Task: estimate the DFT-r2SCAN result for Ni3RhSc4 in Pmmm, no. 47.
Answer: absorption of a small sphere in water (400 to 700 nm) 21 μm²/μm³ and absorption of a small sphere in water (700 to 1350 nm) 7.8 μm²/μm³

Q: What does DFT-r2SCAN give for Pd6Au2Ga in P42/mnm?
A: The absorption of a small sphere in water (400 to 700 nm) is 20 μm²/μm³ and the absorption of a small sphere in water (700 to 1350 nm) is 4.9 μm²/μm³.

Task: estimate the DFT-r2SCAN result for AlSb3Ti5 in P63/mcm, no. 193.
Answer: absorption of a small sphere in water (400 to 700 nm) 16 μm²/μm³ and absorption of a small sphere in water (700 to 1350 nm) 5.3 μm²/μm³

Task: estimate the DFT-r2SCAN result for ordered ZrFeIrGa0.5Al0.5 in P-4m2, no. 115.
Answer: absorption of a small sphere in water (400 to 700 nm) 9.2 μm²/μm³ and absorption of a small sphere in water (700 to 1350 nm) 6.0 μm²/μm³

Task: estimate the DFT-r2SCAN result for Hf4NiP in P4/mcc, no. 124.
Answer: absorption of a small sphere in water (400 to 700 nm) 15 μm²/μm³ and absorption of a small sphere in water (700 to 1350 nm) 5.3 μm²/μm³

Task: estimate the DFT-r2SCAN result for Ge3IrY3 in C2/m, no. 12.
Answer: absorption of a small sphere in water (400 to 700 nm) 14 μm²/μm³ and absorption of a small sphere in water (700 to 1350 nm) 7.8 μm²/μm³

Q: What does DFT-r2SCAN give for BaCa2PtY in P4/mmm, no. 123?
A: The absorption of a small sphere in water (400 to 700 nm) is 31 μm²/μm³ and the absorption of a small sphere in water (700 to 1350 nm) is 8.0 μm²/μm³.

Q: What does DFT-r2SCAN give for Ag4CuLa5 in P4/mmm, no. 123?
A: The absorption of a small sphere in water (400 to 700 nm) is 26 μm²/μm³ and the absorption of a small sphere in water (700 to 1350 nm) is 7.6 μm²/μm³.

Task: estimate the r²SCAN+rVV10 result for Sn3PSe2 in I4/mmm.
Answer: absorption of a small sphere in water (400 to 700 nm) 8.9 μm²/μm³ and absorption of a small sphere in water (700 to 1350 nm) 3.6 μm²/μm³

Q: What does DFT-r2SCAN give for LaYCuGa in F-43m?
A: The absorption of a small sphere in water (400 to 700 nm) is 16 μm²/μm³ and the absorption of a small sphere in water (700 to 1350 nm) is 5.6 μm²/μm³.

Q: What does r²SCAN+rVV10 give for HgSTl2 in R3m, no. 160?
A: The absorption of a small sphere in water (400 to 700 nm) is 8.9 μm²/μm³ and the absorption of a small sphere in water (700 to 1350 nm) is 0.70 μm²/μm³.

Q: What does r²SCAN+rVV10 give for AgBa2N in Cmcm, no. 63?
A: The absorption of a small sphere in water (400 to 700 nm) is 23 μm²/μm³ and the absorption of a small sphere in water (700 to 1350 nm) is 4.1 μm²/μm³.

Q: What does DFT-r2SCAN give for GaRh9W2 in P4/mmm, no. 123?
A: The absorption of a small sphere in water (400 to 700 nm) is 6.1 μm²/μm³ and the absorption of a small sphere in water (700 to 1350 nm) is 2.4 μm²/μm³.

Q: What does DFT-r2SCAN give for Ir4YZn8 in I4/mmm, no. 139?
A: The absorption of a small sphere in water (400 to 700 nm) is 22 μm²/μm³ and the absorption of a small sphere in water (700 to 1350 nm) is 6.2 μm²/μm³.

Task: estimate the DFT-r2SCAN result for IrMgSn in P4/nmm, no. 129.
Answer: absorption of a small sphere in water (400 to 700 nm) 17 μm²/μm³ and absorption of a small sphere in water (700 to 1350 nm) 7.2 μm²/μm³

Q: What does DFT-r2SCAN give for Ca2Ir3GaGe4 in P-4m2?
A: The absorption of a small sphere in water (400 to 700 nm) is 23 μm²/μm³ and the absorption of a small sphere in water (700 to 1350 nm) is 5.2 μm²/μm³.

Task: estimate the DFT-r2SCAN result for LaNi2Si in Cmcm.
Answer: absorption of a small sphere in water (400 to 700 nm) 19 μm²/μm³ and absorption of a small sphere in water (700 to 1350 nm) 6.3 μm²/μm³

Task: estimate the DFT-r2SCAN result for AuPdPtZr in I-4m2, no. 119.
Answer: absorption of a small sphere in water (400 to 700 nm) 9.5 μm²/μm³ and absorption of a small sphere in water (700 to 1350 nm) 3.2 μm²/μm³

Task: estimate the DFT-r2SCAN result for FeV3 in Fm-3m, no. 225.
Answer: absorption of a small sphere in water (400 to 700 nm) 10 μm²/μm³ and absorption of a small sphere in water (700 to 1350 nm) 3.3 μm²/μm³

Q: What does DFT-r2SCAN give for BaPdAuGa2 in P4/nmm?
A: The absorption of a small sphere in water (400 to 700 nm) is 28 μm²/μm³ and the absorption of a small sphere in water (700 to 1350 nm) is 4.4 μm²/μm³.

Q: What does DFT-r2SCAN give for Pd3PtGe4 in Pm?
A: The absorption of a small sphere in water (400 to 700 nm) is 14 μm²/μm³ and the absorption of a small sphere in water (700 to 1350 nm) is 5.7 μm²/μm³.

Q: What does DFT-r2SCAN give for ordered Ta0.5Nb0.5Rh in P4/mmm, no. 123?
A: The absorption of a small sphere in water (400 to 700 nm) is 10 μm²/μm³ and the absorption of a small sphere in water (700 to 1350 nm) is 5.7 μm²/μm³.

Q: What does DFT-r2SCAN give for AlZn in Cm, no. 8?
A: The absorption of a small sphere in water (400 to 700 nm) is 4.9 μm²/μm³ and the absorption of a small sphere in water (700 to 1350 nm) is 0.97 μm²/μm³.

Q: What does DFT-r2SCAN give for HfTi2Zr6 in P6/mmm, no. 191?
A: The absorption of a small sphere in water (400 to 700 nm) is 11 μm²/μm³ and the absorption of a small sphere in water (700 to 1350 nm) is 4.4 μm²/μm³.